Computed values

formula	symmetry	system	theory	result	measured
CuTe2I	P21/c	(100) surface, 7.9 Å film	PET-OMAD-S (machine-learned potential)	surface energy 0.50 J/m²	-
elemental silver	Fm$\bar{3}$m	(001) surface, slab thickness = 16.0 Å	LDA	work function 4.67 eV	work function = 4.64 eV (fcc, single crystal, (001) face)